Crystal  Method  Surface energy γ [J/m^2]
Zr$_2$CS MAX phase (10$\bar{1}$1) surface  r²SCAN  2.0